- amorphous InGaZnO4 surface carrying 6.9 × 10¹⁴ OH/cm², band of the umbrella of CH3 bonded to Al (one mode per cell) at the reacting site after the step O-H* + O-AlMe2* → (O)2AlMe* + CH4 (earlier: AlMe3 monomer binds at O-H and loses Me as CH4), cell area 1.2 nm²: PBEsol (remark: not checked against measurements; one small patch, and a learned potential made the glass; another conformer than in r2SCAN+rVV10; the product may have lower forms; rough, from few k-points) infrared intensity (per cell, summed over both in-plane directions) 15 km/mol
- β-Si3N4(0001) with 6.0 NH2 and 6.0 NH per nm², band of the symmetric N-H stretch of weakly hydrogen-bonded NH2 bonded to Hf and Si (one mode per cell) at the reacting site before the step N-HfCl3* + N2H4 → N-HfCl2(NHNH2)* + HCl (earlier: HfCl4 binds at N-H and loses Cl as HCl), 1.5 nm² cell: r2SCAN+rVV10 (remark: not checked against measurements) infrared intensity (per cell, field normal to the surface) 0.0 km/mol
- α-cristobalite SiO2(101) with 4.9 single silanols per nm², band of the O-H stretch of weakly hydrogen-bonded OH bonded to Si (2 modes per cell) at the reacting site before the step O-HfCl3* + H2O2 → O-HfCl2(OOH)* + HCl (earlier: HfCl4 binds at O-H and loses Cl as HCl), 1.6 nm² cell: PBEsol (remark: not checked against measurements) infrared intensity (per cell, field normal to the surface) 140 km/mol
- α-Al2O3(0001) (hydroxylated, bridging OH: 15.3 nm⁻²), band of the O-H stretch of hydrogen-bonded OH bonded to two Al (one mode per cell) at the reacting site before the step O-H* + O-SiMe2(NMe2)* → (O)2SiMe2* + HNMe2 (earlier: SiMe2(NMe2)2 binds at O-H and loses NMe2 as HNMe2), cell area 1.4 nm²: PBEsol (remark: not checked against measurements; rough, from few k-points) infrared intensity (per cell, summed over both in-plane directions) 92 km/mol
- otherwise H-terminated Ge(110), band of the bend of H bonded to Ge and Si (the lower in wavenumber of 2 such; one mode per cell) at the reacting site after the step SiH3* → SiH* + H2(g) (at two bonded surface atoms (Ge-SiH3 and Ge-H)), cell area 1.4 nm²: PBEsol (remark: not checked against measurements; the product may have lower forms) infrared intensity (per cell, field normal to the surface) 0.1 km/mol
- bare Ir(111) surface, band of the skeletal bend at N bonded to two C and two Ir (mixed with the antisymmetric Ir-N stretch of N bonded to two C and two Ir; skeletal bend at Ir bonded to 9 Ir and N; the lower in wavenumber of 2 such; one mode per cell) at the reacting site after the step SiMe3* → SiMe2* + Me* (earlier: SiMe3(NMe2) dissociates at its bond to NMe2), cell area 1.0 nm²: PBEsol (remark: not checked against measurements; the product may have lower forms) infrared intensity (per cell, field normal to the surface) 0.0 km/mol
- otherwise H-covered Si(110), band of the rock of AsH2 bonded to Ge (mixed with the wag of AsH2 bonded to Ge; one mode per cell) at the reacting site after the step AsH3(g) → AsH2* + H* (at two bonded surface atoms (bare Ge and bare Ge)), 1.3 nm² cell: PBEsol (remark: not checked against measurements; the product may have lower forms) infrared intensity (per cell, field normal to the surface) 0.1 km/mol
- hydroxylated hexagonal La2O3(0001), with 10.0 OH per nm², band of the symmetric Hf-O stretch of O bonded to Hf and three La (mixed with the La-O stretch of O bonded to Hf and three La; one mode per cell) at the reacting site after the step O-H* + O-HfCl3* → (O)2HfCl2* + HCl (earlier: HfCl4 binds at O-H and loses Cl as HCl), 1.2 nm² cell: PBEsol (remark: not checked against measurements; one of several forms of this termination; the product may have lower forms) infrared intensity (per cell, field normal to the surface) 55 km/mol
- bare Ru(0001) surface, band of the torsion of CH3 bonded to three Ru (mixed with the rock of CH3 bonded to three Ru; one mode per cell) at the reacting site after the step SiMe3* → SiMe2* + Me* (earlier: SiMe3(NMe2) dissociates at its bond to NMe2), cell area 1.0 nm²: PBEsol (remark: not checked against measurements; the product may have lower forms) infrared intensity (per cell, field normal to the surface) 0.0 km/mol
- clean Si0.25Ge0.75(001)-2×1, band of the Si-H stretch of SiH2 bonded to C and Si (2 modes per cell) at the reacting site after the step SiH3CH3(g) → SiH2CH3* + H* (at the two atoms of one dimer (bare Si and bare Si)), 2.5 nm² cell: r2SCAN+rVV10 (remark: not checked against measurements; the product may have lower forms) infrared intensity (per cell, field normal to the surface) 24 km/mol
- bare Al(111) surface, band of the rock of CH3 bonded to N (mixed with the antisymmetric N-C stretch of CH3 bonded to N; the 3rd highest in wavenumber of 3 such; 7 modes per cell) at the reacting site after the step Hf(NMe2)4 → Hf(NMe2)3* + NMe2*, cell area 1.1 nm²: r2SCAN+rVV10 (remark: not checked against measurements; the product may have lower forms) infrared intensity (per cell, field normal to the surface) 1.1 km/mol
- bare Mo(110), band of the C-H stretch of CH3 bonded to three Mo (the lower in wavenumber of 2 such; one mode per cell) at the reacting site after the step Pt(MeCp)Me3 → Pt(MeCp)Me2* + Me*, 1.1 nm² cell: rev-vdW-DF2 (remark: not checked against measurements; other bonds also changed, which the equation doesn't show; the product may have lower forms) infrared intensity (per cell, field normal to the surface) 0.2 km/mol
- OH-covered monoclinic HfO2(-111) (2.3 terminal OH nm⁻², 2.3 bridging OH nm⁻²), band of the O-H stretch of hydrogen-bonded OH bonded to two Hf (3 modes per cell) at the reacting site before the step O-H* + TaCl5 → O-TaCl4* + HCl, cell area 1.3 nm²: PBEsol (remark: not checked against measurements) infrared intensity (per cell, field normal to the surface) 140 km/mol
- GaN(10-10) with 1 ML NH2 atop surface Ga and 1 ML H atop surface N (one per site), band of the Si-N stretch of NH bonded to Ga and Si (mixed with the skeletal bend at Si bonded to three C and N; one mode per cell) at the reacting site after the step N-H* + SiMe3(NMe2) → N-SiMe3* + HNMe2, cell area 1.0 nm²: r2SCAN+rVV10 (remark: not checked against measurements; the product may have lower forms) infrared intensity (per cell, field normal to the surface) 110 km/mol